We ran ωB97M-V//ωB97X-D3(BJ) on the gas-phase dissociation Nb(O)H(OiPr)2 → Nb(O)H(OiPr) + OiPr (remark: not checked against measurements) and found that its bond dissociation energy at 0 K is 4.92 eV.
When the gas-phase dissociation Hf(NMe2)3(SMe) → Hf(NMe2)3 + SMe is calculated with ωB97M-V//ωB97X-D3(BJ) (remark: not checked against measurements), the bond dissociation energy at 0 K is 4.14 eV.
When the gas-phase dissociation Pt(NH2)(acac) → Pt(NH2) + acac (acac: acetylacetonato) is calculated with B2GP-PLYP-D3(BJ)//ωB97X-D3(BJ) (remark: not checked against measurements), the bond dissociation energy at 0 K is 3.67 eV.
When the gas-phase dissociation SnMe3(NiPr2) → SnMe2(NiPr2) + CH3 is calculated with ωB97M-V//ωB97X-D3(BJ) (remark: not checked against measurements), the bond dissociation energy at 0 K is 2.85 eV.
We ran CCSD(T)//ωB97X-D3(BJ) on the gas-phase dissociation SiCl3(OtBu) → SiCl3 + OtBu (remark: not checked against measurements) and found that its bond dissociation energy at 0 K is 5.21 eV.
When the gas-phase dissociation ZnMe2(SMe2) → ZnMe(SMe2) + CH3 is calculated with CCSD(T)//ωB97X-D3(BJ) (remark: not checked against measurements), the bond dissociation energy at 0 K is 3.23 eV.
When the gas-phase dissociation Y(NH2)(NMe2)2 → Y(NMe2)2 + NH2 is calculated with CCSD(T)//ωB97X-D3(BJ) (remark: not checked against measurements), the bond dissociation energy at 0 K is 4.14 eV.
When the W(CO)2(NH3) + CO dissociation channel of the isolated W(CO)3(NH3) molecule is calculated with CCSD(T)//ωB97X-D3(BJ) (remark: not checked against measurements), the bond dissociation energy at 0 K is 2.89 eV.
When the gas-phase dissociation BCpMe2 → BCpMe + CH3 is calculated with CCSD(T)//ωB97X-D3(BJ) (remark: not checked against measurements), the bond dissociation energy at 0 K is 4.16 eV.
We ran B2GP-PLYP-D3(BJ)//ωB97X-D3(BJ) on the gas-phase dissociation CuF(hfac) → Cu(hfac) + F (hfac: hexafluoroacetylacetonato) (remark: not checked against measurements) and found that its bond dissociation energy at 0 K is 3.09 eV.
When the Cr(CO)3(N2) + CO dissociation channel of the isolated Cr(CO)4(N2) molecule is calculated with ωB97M-V//ωB97X-D3(BJ) (remark: not checked against measurements), the bond dissociation energy at 0 K is 1.49 eV.
We ran B2GP-PLYP-D3(BJ)//ωB97X-D3(BJ) on the gas-phase dissociation PMe2(tBu) → PMe2 + tBu (remark: not checked against measurements) and found that its bond dissociation energy at 0 K is 2.73 eV.
We ran r²SCAN-D4//ωB97X-D3(BJ) on the gas-phase dissociation W(CO)5(SMe2) → W(CO)4(SMe2) + CO (remark: not checked against measurements) and found that its bond dissociation energy at 0 K is 1.94 eV.
We ran CCSD(T)//ωB97X-D3(BJ) on the gas-phase dissociation Te(NEt2)(OH) → Te(NEt2) + OH (remark: not checked against measurements) and found that its bond dissociation energy at 0 K is 2.77 eV.
We ran PBE0-D3(BJ)//ωB97X-D3(BJ) on the gas-phase dissociation ScCp2Br → ScCpBr + Cp (remark: not checked against measurements) and found that its bond dissociation energy at 0 K is 4.07 eV.
When the gas-phase dissociation Co(CO)2(NO)(thf) → Co(CO)(NO)(thf) + CO (thf: tetrahydrofuran) is calculated with ωB97M-V//ωB97X-D3(BJ) (remark: not checked against measurements; spin-contaminated), the bond dissociation energy at 0 K is 0.94 eV.